- AlRh [Pm-3m], in shear on (110) along [1-11], other stresses relaxed: RPBE true (Cauchy) shear stress when sheared by 1.4% 1.23 GPa, true (Cauchy) shear stress when sheared by 3.5% 2.67 GPa, true (Cauchy) shear stress when sheared by 7% 4.30 GPa, true (Cauchy) shear stress when sheared by 10.5% 6.23 GPa, true (Cauchy) shear stress when sheared by 14% 7.93 GPa, true (Cauchy) shear stress when sheared by 17.5% 9.51 GPa
- pristine molybdenum (110) substrate, surface Mo atom (bonded to 10 Mo, and to 2 C and Ru of the adsorbate; 0.1 Å above the adsorbate-free surface's top heavy atom) beside intact adsorbed (benzene)(1,3-cyclohexadiene)ruthenium, coverage 0.89 per nm²: RPBE ΔSCF on r2SCAN+rVV10 geometries (remark: its lab check passed, but had no case like this; partly dissociated, with a bond stretched by over 18%) XPS chemical shift of Mo 3d5/2 from the substrate component -0.11 eV
- wurtzite AlN [P63mc], Hf on Al's site next to Zr on Al's site, charge 0, spin 1, about Cs symmetry, nucleus: N with 2 Al at 1.82 Å, 1 Hf at 2.10 Å and 1 Zr at 2.11 Å, 2.11 Å from the atom with the most spin: r2SCAN on HSE06 geometries (remark: the ground state is unsure; in a test radical the isotropic part was over 25% off the all-electron value) isotropic part of the nitrogen-14 hyperfine tensor 0.37 MHz, dipolar hyperfine coupling T of ¹⁴N (A∥ = A_iso + 2T) -1.16 MHz
- gaseous Pd(OH)(dmap), name: (1-dimethylamino-2-propoxo)(hydroxo)palladium: ωB97M-V//ωB97X-D3(BJ) spin degeneracy of the electronic ground state 1
- cristobalite-like GeSe2 [I-42d], interstitial iron atom (Fe_{i}): r2SCAN+rVV10 (remark: this charge state isn't settled) Fe–Se nearest-neighbour bond length for charge +2 2.46 Å, Fe–Se nearest-neighbour bond length for charge +1 2.42 Å, Fe–Se nearest-neighbour bond length for charge -1 2.33 Å, Fe–Se nearest-neighbour bond length for charge -2 2.37 Å, Fe–Se nearest-neighbour bond length for charge -4 2.35 Å
- 2H-MoS2 [P63/mmc], F on S's site next to Nb on Mo's site, 2H polytype, at the measured lattice, charge 0, atom: F with 2 Mo at 2.21 Å, 1 Nb at 2.22 Å and 1 S at 2.82 Å, part of the defect: HSE06 ΔSCF on r2SCAN geometries (remark: such values missed their lab check, which had only other elements) F 1s binding energy minus that of fluorine substituting for sulfur in charge state -1 2.31 eV
- C-substituted BP (F-43m, 1.56% C occupancy on the B site, 6.7×10²⁰ cm⁻³), periodic array of neutral dopants, at the undoped r2SCAN lattice, no spin-orbit coupling: HSE06 on r2SCAN geometries (remark: not checked against measurements) change in energy on doping of the lowest level arising from the conduction band edge splitting -0.119 eV, spectral weight of the lowest CBM-derived level 82 %, doping-induced shift of the second-lowest level of the split conduction band edge 0.065 eV, spectral weight of the second-lowest sublevel of the split CBM 12 %
- gaseous SnH2, name: tin dihydride: binary-encounter-Bethe (BEB) theory on G0W0 levels//ωB97X-D3(BJ) (remark: this method missed its lab check) peak total electron-impact ionisation cross-section 5.98 Å²
- monoclinic ZrO2 [P21/c], silicon–aluminum complex (Si_{Zr}–Al_{Zr}), charge -1, C1 symmetry, local vibrational mode: the 3rd highest of 3: r²SCAN (remark: its lab check passed, but had no case like this; may lie within the host's longitudinal optical band) ²⁸Si→³⁰Si isotope shift of the harmonic frequency for the defect's Si atom -5.6 cm-1
- Ga-Zn-O in the amorphous phase (Ga:Zn at. ratio 1:5), O atom (of a hydroxyl; neighbours Zn at 2.01 Å (which has 4 O), Zn at 2.01 Å (4 O), Zn at 2.04 Å (4 O); H at 0.977 Å; 0.98 Å from the defect) at interstitial H (charge +1; as a hydroxyl; nearest metals Zn at 2.4 Å, Zn at 2.5 Å, Zn at 2.6 Å, Zn at 2.6 Å and Ga at 2.8 Å): r2SCAN with a full core hole (remark: such values missed their lab check; a learned potential made the glass) O K-edge onset energy relative to that of the same atom in the defect-free cell 2.09 eV, shift of the intensity-weighted mean energy of the O K-edge absorption vs. the same atom with the defect absent 0.63 eV
- metathesis reaction Si(OCH3)4(g) + SiH3N(CH3)2(g) → Si(N(CH3)2)(OCH3)3(g) + SiH3OCH3(g): r2SCAN-D4//ωB97X-D3(BJ) (remark: not checked against measurements) singlet TS enthalpy at 298 K with respect to the isolated reactants (step 2 of 2) 28.3 kJ/mol
- unsaturated bond on a Ga atom bonded to three N atoms, close to the interface of Al2O3 on Al0.25Ga0.75N(0001), 0.9 Å into the Al0.25Ga0.75N from interface 1, the Ga face, (0001), of Al0.25Ga0.75N against Al2O3, total charge 0, reaction: among the atoms of Ga-F + H2O, a step that breaks Ga-F, O-Al, Al-F and O-H and forms O-H, Al-O and Al-F: RPBE (remark: one path at one site in one model; a more direct path may be much lower; the reactants have a lower arrangement; not checked against measurements) forward activation energy 0.90 eV
- Ga-Zn-O in the amorphous phase (Ga:Zn at. ratio 2:1), O atom (neighbours Ga at 1.85 Å (which has 4 O), Ga at 1.87 Å (3 O), Zn at 2.17 Å (6 O); 2.92 Å from the defect) at an O vacancy (charge 0; the missing O was bonded to 2 Ga and 1 Zn; nearest metals Ga at 1.5 Å, Ga at 1.7 Å, Zn at 2.2 Å, Ga at 3.2 Å and Ga at 3.3 Å), 1 eV broadening, energy scale calibrated to ZnO's measured peak: r2SCAN with half a core hole (remark: not checked against measurements; a learned potential made the glass) O K-edge absorption cross section at the 1st of 4 peaks 0.54 Mb, σ_peak (O K-edge, 2nd of 4 peaks) 0.98 Mb, O K-edge XANES intensity at the top of peak 3 of 4 (as a cross section) 1.04 Mb, O K-edge absorption cross section at the 4th of 4 peaks 0.77 Mb
- In-Ga-O in the amorphous phase (In:Ga at. ratio 1:1), O atom (bonded to 1 In and 2 Ga; 3.84 Å from the defect) at interstitial H (charge -1; as a hydroxyl; nearest metals Ga at 2.4 Å, In at 2.5 Å, In at 2.6 Å, Ga at 3.1 Å and In at 3.2 Å): HSE06 on r2SCAN geometries (remark: such values missed their lab check; a learned potential made the glass; metals trap two of the electrons, and in HSE06 such forms are almost never as stable as charge +1; includes a lasting rearrangement of the glass) NQCC C_Q for ¹⁷O 4.03 MHz
- ferroelectric Pca2_1 HfO2(001) film sandwiched between Ti-terminated TiN(111) electrodes under short-circuit conditions, 8 cation planes thick, rock-salt TiN strained to fit the film, abrupt single-domain model, polarization counted from cubic fluorite, with 1/2 O removed for each outermost cation at its top interface, at the bottom electrode: TASK on r2SCAN+rVV10 geometries (remark: the same calculation in r2SCAN+rVV10 missed its lab check; electrons in the film probably pin an interface's barrier; includes any change in the interface's bonding) Φ_n(P away from electrode) − Φ_n(P toward electrode) -0.27 eV
- bare zinc-blende ZnS(110), surface Zn atom (bonded to 3 S, and to O of the adsorbate; 0.3 Å below the adsorbate-free surface's top heavy atom) beside intact adsorbed acetylacetone (enol), coverage 0.82 per nm²: r2SCAN ΔSCF on r2SCAN+rVV10 geometries (remark: its lab check passed, but had no case like this) XPS chemical shift of Zn 2p3/2 from the substrate component -0.07 eV, initial-state component of the Zn 2p3/2 binding energy shift with respect to the substrate line -0.36 eV, core-hole screening contribution to the Zn 2p3/2 BE shift relative to the substrate signal 0.29 eV
- ordered Hf0.5Zr0.5O2 [Pc], vacancy–tungsten complex (v_{O}–W_{Hf}), polar orthorhombic phase, Hf and Zr in alternate (001) planes, charge +2, on the O site with 2 Hf at 2.13 to 2.25 Å and 2 Zr at 2.13 to 2.26 Å, atom: W with 6 O at 1.85 to 2.19 Å, part of the defect: r2SCAN ΔSCF (remark: such values missed their lab check, which had only other elements; the ground state's spin is unsure) W 4f binding energy minus that of tungsten substituting for hafnium in charge state +2 -1.74 eV, initial-state contribution to the W 4f core-level shift relative to substitutional W on the Hf site in charge state +2 -1.50 eV, W 4f XPS shift due to final-state effects (referenced to tungsten substituting for hafnium in the +2 charge state) -0.24 eV
- Si-Si bond oxidation in an aqueous medium with HO2⁻ as the oxidant (silicon represented by a SiF3-SiH3 cluster), 3 further explicit waters, etchant at 1 mol/L, multistep oxidation: DLPNO-CCSD(T)/CBS//B3LYP-D4 plus ωB97M-V/SMD solvation (remark: this method missed its lab check; in ωB97M-V/SMD it lies below a neighboring minimum, so is no barrier from that side) free energy at 25 °C of the third activated complex (cleavage of the Si-O bond) with the separated reactants taken as zero -28.1 kJ/mol
- gaseous AsMe2(OiPr), name: isopropoxydimethylarsine: ωB97M-V//ωB97X-D3(BJ) E(cation, optimized) − E(cation, neutral geometry) -0.73 eV
- In-Zn-O in the amorphous phase (In:Zn at. ratio 2:1), Zn atom (bonded to 4 O at 1.90 to 2.00 Å), defect-free, quenched sample 3: LAK on r2SCAN geometries (remark: such values missed their lab check; a learned potential made the glass) ⁶⁷Zn quadrupole coupling C_Q (eQV_zz/h) 22.0 MHz
- surface step Ti(CH3)Cl3* + Al* → Ti(CH3)Cl2* + AlCl* on the Al-terminated Al3Ti(110) surface carrying 17.1 preadsorbed Al per nm², 1.4 nm² cell: rev-vdW-DF2 (remark: this method missed its lab check on clean surfaces' barriers; the surface itself rearranges; the layer rearranges into a higher form than its reference, and a lower one may exist; the program warned about an electronic state; the barrier may be too low, as DFT didn't follow the whole path; DFT didn't follow the whole path) E_TS − E_IS, with the reactants adsorbed separately as the initial state 0.11 eV
- gas-phase ligand exchange between WH2Cl3 and SiH4 to form WH3Cl2 and SiH3Cl: r2SCAN-D4//ωB97X-D3(BJ) (remark: not checked against measurements; a structure keeps a stray imaginary mode; strong spin-orbit coupling is left out) activation enthalpy at 298 K relative to the separated reactants on the doublet surface 52.3 kJ/mol
- isolated Ti adatom at the B-type step (triangular microfacet) on Ir(111): r2SCAN+rVV10 first-neighbour Ir distance at the step foot 2.43 Å, q_Bader at the step foot 1.45 e, absolute Hirshfeld spin moment at the foot of the step 0.00 Bohr magnetons
- Si–Si bond-breaking reaction between HF and the silicon model molecule SiH3-SiH3 in H2O solution, 1 further explicit water, etchant at 1 mol/L, direct path with no adduct: ωB97M-V/C-PCM//B3LYP-D4 (remark: this method missed its lab check; the change with temperature is unreliable; a structure keeps a stray imaginary mode) log10 of the reaction rate per bond in 1/s from the Eyring equation at 80 °C with 1 M etchant -13.7
- silicon (001) (clean, 2x1 reconstruction), band of the Ge-O stretch of OH bonded to Ge (one mode per cell) at the reacting site after the step H2O(g) → OH* + H* (at neighbouring atoms of two dimers in one row (bare Ge and bare Ge)), 2.4 nm² cell: PBEsol (remark: the product may have lower forms) harmonic vibrational wavenumber ν̃ 622 cm-1
- chromium at the coincidence-lattice interface of copper (111) with the nitrogen-terminated (111) face of TiN, most stable site, one solute atom per 0.66 nm², matched at 4:3 surface cells, rotated by 30°, TiN strained by -2.4% and -2.4%: r²SCAN (remark: an idealized interface, with no sites tried inside the TiN; the two sides sheared, so it depends on the coverage) distance between the chromium solute and its closest nitrogen neighbor 1.96 Å, distance between the chromium solute and its closest copper neighbor 2.51 Å, Q_Bader(Cr solute) 1.20 e, Hirshfeld magnetic moment of the Cr solute 2.64 Bohr magnetons, volume of the Voronoi polyhedron around the Cr solute 10.7 Å3
- θ-Al2O3 [C2/m], hydrogen–magnesium complex (H_{i}–Mg_{Al}), charge -1, spin 1/2, on the Al site with 6 O at a mean 1.93 Å, about C1 symmetry, nucleus: Al with 4 O at 1.77 to 1.79 Å and 1 H at 1.99 Å, 1.99 Å from the atom with the most spin: r2SCAN on HSE06 geometries (remark: this charge is never the stable one; the sign means little, as η is near 1) ²⁷Al nuclear quadrupole coupling constant (NQCC) 4.81 MHz
- (110) MgF2, reaction Mg* + 2 F* + 2 CH3COOH(g) → Mg vacancy + Mg(CH3COO)2(g) + 2 HF(g) at a top Mg atom (originally bonded to 5 F), 1.58 nm² cell: r2SCAN+rVV10 (remark: this method missed its lab check on which materials etch) overall reaction energy, normalised to the number of atoms removed 5.27 eV
- Cu [Fm-3m], cleavage through a sheet of Bi on Cu sites in the (111) plane, 9.04 Bi per nm² or 1 per 2 primitive cells of the plane, neutral cell, cut between atomic planes 2.06 Å apart: r2SCAN+rVV10 on r2SCAN geometries (remark: not checked against measurements; the guests by themselves already part the crystal) W_sep(with Bi) − W_sep(pure) per Bi atom for rigid cleavage -1.60 eV, rigid-block cohesive strength estimated at the separation of maximum traction in r2SCAN 7.48 GPa, relative change in cohesive strength vs. the pure crystal (estimated at the r2SCAN peak-stress separation) -69.0 %
- hexagonal La2O3, Zr_{i} migration, path: the lowest for long-range travel within one plane, charge +2: HSE06 (remark: a rival form or path lies close; the supercell may bias an open shell's anisotropy; not checked against measurements) rate of change of the diffusion barrier with equibiaxial tensile strain in the (001) plane 222 meV/%, (∂E_m/∂ε)_min over orientations, uniaxial stress along [100], tension positive -14 meV/%, largest (most positive) strain coefficient of the migration energy among orientations, under uniaxial tension along [100] 71 meV/%
- β-Ga2O3(010) slab with a fluorinated surface holding 11.6 F per nm², reaction Ga(tfac)2* + F* + Htfac(g) → Ga(tfac)3* + HF(g) (tfac = trifluoroacetylacetonate) at a top Ga atom (originally bonded to 3 F and 2 O), 1.37 nm² cell: r2SCAN+rVV10 (remark: not checked against measurements; a state may be metastable; crowded by its periodic images; the surface is metastable, as it has a lower form) reaction energy for uptake of the ligand 0.83 eV
- hydrogen interstitial near the heterointerface of an amorphous La2O3 film on amorphous HfO2, 3.8 Å into the amorphous HfO2 from interface 1, bonded to 1 O at charge +1, bonded to 2 Hf + 2 La at charge -1, Fermi level at the VBM of amorphous La2O3, against H2 molecules: r²SCAN (remark: one site in one model; not checked against measurements) defect formation energy in charge state 0 2.49 eV